W(100) without adsorbates, one impact of a neutral 8 eV He atom, incident along the normal, on a line that passes 1.16 Å from W at the top and 1.63 Å from W at the top, slab at 0 K, depths below the host's highest atom, negative above it | r²SCAN molecular dynamics (remark: one trajectory, not a mean) | potential energy gained by the system at time 85.3 fs 0.61 eV
zinc-blende SiGe, $\mathrm{P_{Si}}$–$\mathrm{Va_{Si}}$, an ordered alloy, charge 0, spin 1/2, about C1 symmetry, nucleus: Ge with 3 Si at 2.42 to 2.50 Å, 3.64 Å from the atom with the most spin | HSE06 hybrid DFT (remark: the ground state is unsure) | spin density integrated over the atom's Voronoi cell 0.062 electrons | atomic s spin population ρ$_{s}$ (PAW sphere) 0.010 electrons | local p-channel spin population (PAW-sphere projection) 0.025 electrons | atomic d spin population ρ$_{d}$ (PAW sphere) 0.001 electrons
amorphous WO$_{3}$ surface bearing 4.1 OH groups per square nanometer, a model of the native oxide on W metal, (cyclopentadienyl)tris(dimethylamido)hafnium adsorbed, 1.46 nm² cell | transition-state theory on r²SCAN+rVV10 (remark: not checked against measurements; one patch of a glass that a learned potential made) | Arrhenius activation energy of molecular desorption at 250 °C 1.63 eV | log10 of the prefactor of molecular desorption in s⁻¹ at 250 °C 21.6 | log10 of the rate constant for non-dissociative desorption in s⁻¹ at 150 °C 2.1 | log10 of the rate constant for non-dissociative desorption in s⁻¹ at 250 °C 5.8 | log10 of the rate constant for non-dissociative desorption in s⁻¹ at 350 °C 8.3 | log10 of the rate constant for non-dissociative desorption in s⁻¹ at 450 °C 10.1
uncovered (111) face of iridium, surface Ir atom (bonded to 9 Ir, and to Br of the adsorbate; 0.1 Å above the adsorbate-free surface's top heavy atom) beside intact adsorbed HBr, coverage 0.98 per nm² | RPBE ΔSCF on r²SCAN+rVV10 geometries (remark: at best metastable, as a reacted form is lower) | BE(Ir 4f7/2) relative to the Fermi edge with single-line experimental calibration 60.52 eV | XPS chemical shift of Ir 4f7/2 from the substrate component -0.29 eV
Al,F-codoped polar orthorhombic HfO$_{2}$ (Pca2₁) with Al on 3.12% of cation sites and F on 1.56% of anion sites, stress-free, one quasi-random Hf31AlO63F cell, uniform polarization reversal with the polar and spacer layers swapping roles | r2SCAN meta-GGA (remark: the same calculation in r2SCAN+rVV10 missed its lab check; real films switch at far lower fields) | intrinsic E$_{c}$ from the steepest slope of the path (forward) 16.0 MV/cm | E$_{c}$ (intrinsic, max. path slope, backward) 17.7 MV/cm
aqueous cleavage of the Si-O bond of Si(CH3)3-OSi(OH)3 (a cluster model of a silylated oxide or low-k film) by H2O2 (keeping its O-O bond), 3 further explicit waters, etchant at 1 mol/L, associative path | LC-ωPBE-D3(BJ)/SMD//B3LYP-D4 (remark: this method missed its lab check; in ωB97M-V/SMD it lies below a neighboring minimum, so is no barrier from that side) | Gibbs free energy of the first transition state (Si-O bond formation and 2 H transfers) relative to the separated reactants at 25 °C 137.6 kJ/mol | ΔG‡ of TS2 (Si–O scission with 2 H transfers, 25 °C) measured from the separated reactants 138.5 kJ/mol
sinoite (Si$_{2}$ON$_{2}$), $\mathrm{Ba_{Si}}$ defect | DD-RSH-CAM (remark: this charge state isn't settled) | Ba–O nearest-neighbour bond length for charge 0 2.25 Å | off-centre displacement of the Ba atom at charge 0 2.39 Å | Ba–O nearest-neighbour bond length for charge -1 2.28 Å | off-centre displacement of the Ba atom at charge -1 2.20 Å | Ba–O nearest-neighbour bond length for charge -2 2.29 Å | off-centre displacement of the Ba atom at charge -2 1.59 Å
CHNH$_{2}$ adspecies on the Si termination of tetragonal WSi$_{2}$(112) | rev-vdW-DF2 (remark: this method missed its lab check; the surface itself rearranges) | ΔE$_{form}$ with CH$_{4}$, NH$_{3}$ and H$_{2}$ gases as the energy reference 1.11 eV